## bare InP(110), surface In atom (bonded to 3 P, and to O of the adsorbate; 0.5 Å below the adsorbate-free surface's top heavy atom) beside intact adsorbed H2O2, coverage 0.68 per nm²
PBEsol ΔSCF on r2SCAN+rVV10 geometries results
remark: its lab check passed, but had no case like this; its calibration, in a metal, may not carry over; at best metastable, as a reacted form is lower
E_B(In 3d5/2) (adsorbate-free surface E_vac = 0, calibrated to one experimental line): 449.25 eV

## hydroxylated (0001) slab of wurtzite ZnO (bridging OH: 5.6 nm⁻²), In atom (in C4H10In; bonded to 2 C, and to 2 O of the surface) of the adsorbed product of the step O-H* + InEt3 → O-InEt2* + C2H6, surface coverage 0.92 nm⁻²
r2SCAN ΔSCF on r2SCAN+rVV10 geometries results
remark: its lab check passed, but had no case like this; the slab has an unscreened polarization field; the slab's own field lowers the top's lines by roughly 0.2 eV against the substrate's; its calibration, in a metal, may not carry over; the product may have lower forms
E_B(In 3d5/2) (adsorbate-free surface E_vac = 0, calibrated to one experimental line): 447.30 eV

## bixbyite In₂O₃ exposing an adsorbate-free (111) plane, surface In atom (bonded to 5 O, and to Cl of the adsorbate; 0.9 Å below the adsorbate-free surface's top heavy atom; one of 2 alike) beside reacted HCl (split into Cl (on In) and H (on O)), surface coverage 0.56 nm⁻²
HSE06 ΔSCF on r2SCAN+rVV10 geometries results
remark: its lab check passed, but had no case like this; its calibration, in a metal, may not carry over; other products may be lower
E_B(In 3d5/2) (adsorbate-free surface E_vac = 0, calibrated to one experimental line): 449.61 eV

## pristine In₀.₅Ga₀.₅As(110), surface In atom (bonded to 3 As, and to Cl of the adsorbate; 0.5 Å below the adsorbate-free surface's top heavy atom) beside intact adsorbed HfCl4, surface coverage 0.69 nm⁻²
HSE06 ΔSCF on r2SCAN+rVV10 geometries results
remark: its lab check passed, but had no case like this; the alloy is an ordered stand-in; its calibration, in a metal, may not carry over
E_B(In 3d5/2) (adsorbate-free surface E_vac = 0, calibrated to one experimental line): 449.26 eV